gaseous AlH3(py) (name: trihydrido(pyridine)aluminium) was studied in G0W0@ωB97X-D3(BJ)//ωB97X-D3(BJ) (remark: not checked against measurements), where its BE of occupied level 2 (levels counted from the highest, degeneracies grouped) equals 10.0 eV, its BE of occupied level 3 (levels counted from the highest, degeneracies grouped) equals 10.8 eV, its BE of occupied level 4 (levels counted from the highest, degeneracies grouped) equals 11.7 eV, its BE of occupied level 5 (levels counted from the highest, degeneracies grouped) equals 11.8 eV, its BE of occupied level 6 (levels counted from the highest, degeneracies grouped) equals 13.6 eV and its BE of occupied level 7 (levels counted from the highest, degeneracies grouped) equals 14.1 eV. The ligand transfer Cl* + HCOOH → HCOO* + HCl, which hands HCOO to a top Hf atom (originally bonded to 4 O and 3 Cl) on chlorinated monoclinic HfO2(-111), with 9.2 Cl per nm² (1.31 nm² cell) was studied in rev-vdW-DF2//r2SCAN+rVV10 (remark: not checked against measurements; a far lower form of the product probably exists; includes the strain of a crowded layer), where its energy of reaction from the isolated reactants to the adsorbed products, without desorption equals 0.39 eV. Within HISS, the (F_O–Fᵢ) defect complex in monoclinic indium gallium zinc oxide InGaZnO₄ (P2/m) (with its cations ordered, on the O site with 2 Ga + 2 Zn neighbours at a mean 1.99 Å, net spin 1 μB at charge +1 and 0 μB at charge 0) (remark: such values missed their lab check) is found to have a structural relaxation energy of the q = +1 state from the atomic positions of the q = 0 state of 1.23 eV, a Huang–Rhys factor S for relaxation in charge state +1 from the geometry of charge state 0 of 45, a 1D effective phonon energy ħΩ, charge +1, +1/0 CCD of 24 meV, a structural relaxation energy of the q = 0 state from the atomic positions of the q = +1 state of 1.85 eV, a Huang–Rhys factor S for relaxation in charge state 0 from the geometry of charge state +1 of 50 and a 1D effective phonon energy ħΩ, charge 0, +1/0 CCD of 34 meV. Vanadium (V, which isn't a vacancy) on Si's site next to interstitial H in 4H-SiC (P63mc) (4H polytype, charge -1, spin 1/2, on the hexagonal site of Si, about Cs symmetry, nucleus: V with 1 H at 1.66 Å and 4 C at 1.97 to 2.07 Å, part of the defect and with the most spin) was studied in HSE06 hybrid DFT (remark: a mean over unlike nuclei or directions), where its spin-up minus spin-down electron count in the atom's Voronoi cell equals 0.987 electrons, its PAW-sphere s spin population of the atom equals 0.009 electrons, its p-orbital spin population in the atom's PAW sphere equals 0.004 electrons and its d-projected spin magnetization within the atom's PAW sphere equals 0.981 electrons.